At the SevenNet-l3i5 (machine-learned potential) level, a neutral Pd vacancy (site 2 of 5) in Mg3Pd12Ag (P4/mmm) (32-atom cell, from the pure elements) shows a formation energy of 1.22 eV.
According to SOGGA, Ag substituting for Pt in La4Pt (I4/m) (1 in 5) has a density of states within about 0.4 eV of the Fermi level of 1.248 states/eV per atom.
According to PBEsol, an In substitutional on Zn (In_Zn) (4-fold site) in Y2AgZn3Ga4 (P-4m2) (1 in 12) has a substitution energy of 0.05 eV.
According to r2SCAN, a (001) slab of La2Rh2Zn (C2/c) (11.5 Å film) has a density of states within about 0.2 eV of the Fermi level of 0.596 states/eV per atom.
At the HSE06 level, a (010) film of Mg2CuNiGe2 (about 12 Å thick ({001} on the underlying tetragonal axes), with In for the outermost Mg) shows a work function of 4.35 eV.
According to r2SCAN+D3(BJ), a neutral Te vacancy (V_Te) in Ti2SbTe2 (R-3m) (35-atom cell) has a mean outward shift of the defect site's first shell of neighbours of 0.301 Å and a largest shift of a host atom of 0.319 Å.
According to r2SCAN+D3(BJ), a Hf substitutional on La (Hf_La) in LaAuS2 (C2/m) (1 in 9) has a substitution energy of 2.42 eV.
According to mBEEF, a Cl substitutional on O (Cl_O) (3-fold site) in orthorhombic CuGeO3 (1 in 24) (remark: not the ground state; doubtful: it includes the strain energy of another functional's geometry) has a substitution energy of 2.00 eV.